Computed values

B1 SrO by optB86b-vdW -> net magnetic moment 0.00 μB per atom
Pd-Pb compound Pd3Pb (space group Pm-3m) by r2SCAN meta-GGA -> net magnetic moment 0.00 μB per atom
Li2GeO3 (space group Cmc21) by PBE0 -> net magnetic moment 0.00 μB per atom
lanthanum aluminum hydride (LaAlH6) (space group R-3) by r2SCAN meta-GGA -> net magnetic moment 0.00 μB per atom